Calculated properties

* gas-phase reaction CoF2 → CoF + F: ωB97M(2)//PBE0-D3(BJ) reaction enthalpy at 298 K 517.0 kJ/mol
* the gas-phase silylation Rh(acac)3 + SiH4 → Rh(SiH3)(acac)2 + Hacac, Hacac: acetylacetone (enol), acac: acetylacetonate: ωB97M-V//ωB97X-D3(BJ) (remark: not checked against measurements) reaction enthalpy at 298 K -1.3 kJ/mol, Gibbs energy of reaction at 100 °C and 1 bar -28.0 kJ/mol, Gibbs energy of reaction at 200 °C and 1 bar -35.7 kJ/mol, Gibbs energy of reaction at 300 °C and 1 bar -43.4 kJ/mol, Gibbs energy of reaction at 400 °C and 1 bar -51.2 kJ/mol
* gas-phase formation of Ga(SiHCl<sub>2</sub>)(CH<sub>3</sub>)<sub>2</sub> and CH<sub>4</sub> from Ga(CH<sub>3</sub>)<sub>3</sub> and SiH<sub>2</sub>Cl<sub>2</sub> by silylation: r2SCAN-D4//ωB97X-D3(BJ) (remark: not checked against measurements) reaction enthalpy at 298 K -33.8 kJ/mol
* gas-phase reaction AlH2(NHMe) → AlH3 + HN=CH2: ωB97M-V//PBE0-D3(BJ) (remark: not checked against measurements) reaction enthalpy at 298 K 205.4 kJ/mol, Gibbs energy of reaction at 298 K and 1 bar 163 kJ/mol, Gibbs energy of reaction at 500 K and 1 bar 134 kJ/mol, Gibbs energy of reaction at 700 K and 1 bar 106 kJ/mol
* the gas-phase reaction W(NEt2)6 → WH(NEt2)5 + EtN=CHMe: PBE0-D3(BJ) (remark: not checked against measurements) reaction enthalpy at 298 K 99.1 kJ/mol, reaction entropy at 298 K and 1 bar 239 J/(mol K)
* gas-phase reaction NbF5 → NbF4 + F: ωB97M-V//PBE0-D3(BJ) (remark: not checked against measurements) reaction enthalpy at 298 K 509.4 kJ/mol
* the gas-phase reaction Hf(CH3O)(MeCp)2(CH3) + HOSiH2OSiH2OH → Hf(OSiH2OSiH2OH)(MeCp)2(CH3) + CH3OH, second reactant: a molecular model of a pair of neighbouring silanols; surface modeled: silica: PW6B95-D3(BJ)//ωB97X-D3(BJ) (remark: not checked against measurements) reaction enthalpy at 298 K -42.1 kJ/mol
* gas-phase ligand-exchange reaction TiCl<sub>4</sub> + Al(C<sub>2</sub>H<sub>5</sub>)<sub>3</sub> → Ti(C<sub>2</sub>H<sub>5</sub>)Cl<sub>3</sub> + Al(C<sub>2</sub>H<sub>5</sub>)<sub>2</sub>Cl: PBE0-D3(BJ)//ωB97X-D3(BJ) (remark: not checked against measurements) reaction enthalpy at 298 K -32.4 kJ/mol
* gas-phase reaction Ti(NiPr2)4 → TiH(NiPr2)3 + iPrN=CMe2: r2SCAN-D4//PBE0-D3(BJ) (remark: not checked against measurements) reaction enthalpy at 298 K 111.0 kJ/mol
* gas-phase reaction AlH3(NMe3) + HF → AlH2F(NMe3) + H2: CCSD(T)//PBE0-D3(BJ) reaction enthalpy at 298 K -184.9 kJ/mol
* gas-phase reaction BiH2(OiPr) → BiH2(OH) + propene: ωB97M-V//PBE0-D3(BJ) (remark: not checked against measurements) reaction enthalpy at 298 K 63.8 kJ/mol, Gibbs energy of reaction at 298 K and 1 bar 13 kJ/mol, Gibbs energy of reaction at 500 K and 1 bar -22 kJ/mol, Gibbs energy of reaction at 700 K and 1 bar -58 kJ/mol
* gas-phase ligand exchange Pt(MeCp)(CH3)3 + BH3 → PtH(MeCp)(CH3)2 + BH2CH3: PW6B95-D3(BJ)//ωB97X-D3(BJ) (remark: not checked against measurements) reaction enthalpy at 298 K -70.0 kJ/mol